{"compound": "RhBi₂", "space_group": "P1̄", "method": "r2SCAN+rVV10", "geometric thickness of one layer (without vdW radii) [Å]": 3.28, "center-to-center distance between adjacent layers in the bulk [Å]": 6.31, "nearest atom-pair distance across the interlayer gap [Å]": 3.58}
{"compound": "InAlSe3", "space_group": "C2/m", "method": "r2SCAN+rVV10", "geometric thickness of one layer (without vdW radii) [Å]": 8.45, "center-to-center distance between adjacent layers in the bulk [Å]": 10.39, "nearest atom-pair distance across the interlayer gap [Å]": 3.86}
{"compound": "Ni3MnTe8", "space_group": "C2/m", "method": "r2SCAN+rVV10", "geometric thickness of one layer (without vdW radii) [Å]": 2.88, "center-to-center distance between adjacent layers in the bulk [Å]": 5.43, "nearest atom-pair distance across the interlayer gap [Å]": 3.47}
{"compound": "Ba₂NiCu", "space_group": "R3m", "method": "r2SCAN+rVV10", "geometric thickness of one layer (without vdW radii) [Å]": 4.02, "layer strain upon isolation from the bulk [%]": 0.3, "center-to-center distance between adjacent layers in the bulk [Å]": 8.32, "nearest atom-pair distance across the interlayer gap [Å]": 4.91}
{"compound": "FeGa₂S₄", "space_group": "P3̄m1", "method": "r2SCAN+rVV10", "geometric thickness of one layer (without vdW radii) [Å]": 9.02, "layer strain upon isolation from the bulk [%]": 0.0, "center-to-center distance between adjacent layers in the bulk [Å]": 12.18, "nearest atom-pair distance across the interlayer gap [Å]": 3.81}
{"compound": "Ba₃Au", "space_group": "Cmcm", "method": "r2SCAN+rVV10", "geometric thickness of one layer (without vdW radii) [Å]": 4.52, "center-to-center distance between adjacent layers in the bulk [Å]": 7.34, "nearest atom-pair distance across the interlayer gap [Å]": 4.51}
{"compound": "AgFe₂Br₆Cl₂", "space_group": "P1̄", "method": "r2SCAN+U+rVV10", "geometric thickness of one layer (without vdW radii) [Å]": 9.10, "center-to-center distance between adjacent layers in the bulk [Å]": 9.15, "nearest atom-pair distance across the interlayer gap [Å]": 3.64}
{"compound": "MnTi₂Te₆", "space_group": "C2/m", "method": "r2SCAN+rVV10", "geometric thickness of one layer (without vdW radii) [Å]": 3.49, "center-to-center distance between adjacent layers in the bulk [Å]": 6.43, "nearest atom-pair distance across the interlayer gap [Å]": 3.81}
{"compound": "ScUS₄", "space_group": "C2/m", "method": "r2SCAN+rVV10", "geometric thickness of one layer (without vdW radii) [Å]": 2.81, "layer strain upon isolation from the bulk [%]": 0.0, "center-to-center distance between adjacent layers in the bulk [Å]": 5.81, "nearest atom-pair distance across the interlayer gap [Å]": 3.72}
{"compound": "TaTeSe", "space_group": "P21/m", "method": "r2SCAN+rVV10", "geometric thickness of one layer (without vdW radii) [Å]": 3.65, "center-to-center distance between adjacent layers in the bulk [Å]": 6.71, "nearest atom-pair distance across the interlayer gap [Å]": 3.79}
{"compound": "C5H3ClCuN2O2", "space_group": "Pc", "method": "r2SCAN+rVV10", "geometric thickness of one layer (without vdW radii) [Å]": 9.78, "center-to-center distance between adjacent layers in the bulk [Å]": 10.37, "nearest atom-pair distance across the interlayer gap [Å]": 2.27}
{"compound": "NaMo₂O₂Cl₆", "space_group": "C2/m", "method": "r2SCAN+U+rVV10", "geometric thickness of one layer (without vdW radii) [Å]": 3.76, "center-to-center distance between adjacent layers in the bulk [Å]": 5.89, "nearest atom-pair distance across the interlayer gap [Å]": 3.59}
{"compound": "C₂H₆CuISe", "space_group": "P2₁/c", "method": "r2SCAN+rVV10", "geometric thickness of one layer (without vdW radii) [Å]": 6.30, "center-to-center distance between adjacent layers in the bulk [Å]": 7.59, "nearest atom-pair distance across the interlayer gap [Å]": 2.63}
{"compound": "RbGeH", "space_group": "P21/m", "method": "r2SCAN+rVV10", "geometric thickness of one layer (without vdW radii) [Å]": 4.21, "center-to-center distance between adjacent layers in the bulk [Å]": 6.67, "nearest atom-pair distance across the interlayer gap [Å]": 3.87}
{"compound": "CdInF₃", "space_group": "C2/m", "method": "r2SCAN+rVV10", "geometric thickness of one layer (without vdW radii) [Å]": 5.50, "center-to-center distance between adjacent layers in the bulk [Å]": 6.92, "nearest atom-pair distance across the interlayer gap [Å]": 2.84}
{"compound": "GdBiO₂I₂", "space_group": "P4mm", "method": "r2SCAN+rVV10", "geometric thickness of one layer (without vdW radii) [Å]": 6.08, "layer strain upon isolation from the bulk [%]": 0.0, "center-to-center distance between adjacent layers in the bulk [Å]": 9.21, "nearest atom-pair distance across the interlayer gap [Å]": 4.23}
{"compound": "AuTeSe₄", "space_group": "C2/m", "method": "r2SCAN+rVV10", "geometric thickness of one layer (without vdW radii) [Å]": 2.36, "center-to-center distance between adjacent layers in the bulk [Å]": 3.85, "nearest atom-pair distance across the interlayer gap [Å]": 3.27}
{"compound": "VTeS", "space_group": "R3̄m", "method": "r2SCAN+rVV10", "geometric thickness of one layer (without vdW radii) [Å]": 3.17, "center-to-center distance between adjacent layers in the bulk [Å]": 6.43, "nearest atom-pair distance across the interlayer gap [Å]": 3.48}
{"compound": "TiVSe4", "space_group": "C2/m", "method": "r2SCAN+rVV10", "geometric thickness of one layer (without vdW radii) [Å]": 3.11, "center-to-center distance between adjacent layers in the bulk [Å]": 6.10, "nearest atom-pair distance across the interlayer gap [Å]": 3.61}
{"compound": "C₄H₁₀N₄Na₂O₇", "space_group": "P1̄", "method": "r2SCAN+rVV10", "geometric thickness of one layer (without vdW radii) [Å]": 11.36, "center-to-center distance between adjacent layers in the bulk [Å]": 9.25, "nearest atom-pair distance across the interlayer gap [Å]": 2.07}
{"compound": "TlAg2IrBr8", "space_group": "P2/m", "method": "r2SCAN+rVV10", "geometric thickness of one layer (without vdW radii) [Å]": 3.08, "center-to-center distance between adjacent layers in the bulk [Å]": 5.96, "nearest atom-pair distance across the interlayer gap [Å]": 3.66}
{"compound": "Ba(PF₆)₂", "space_group": "P1", "method": "r2SCAN+rVV10", "geometric thickness of one layer (without vdW radii) [Å]": 7.13, "center-to-center distance between adjacent layers in the bulk [Å]": 8.82, "nearest atom-pair distance across the interlayer gap [Å]": 2.77}
{"compound": "CrTaTe₄", "space_group": "C2/m", "method": "r2SCAN+rVV10", "geometric thickness of one layer (without vdW radii) [Å]": 3.45, "center-to-center distance between adjacent layers in the bulk [Å]": 6.75, "nearest atom-pair distance across the interlayer gap [Å]": 3.95}
{"compound": "Ge₂O₃", "space_group": "R3̄", "method": "r2SCAN+rVV10", "geometric thickness of one layer (without vdW radii) [Å]": 4.09, "layer strain upon isolation from the bulk [%]": 0.0, "center-to-center distance between adjacent layers in the bulk [Å]": 6.52, "nearest atom-pair distance across the interlayer gap [Å]": 3.71}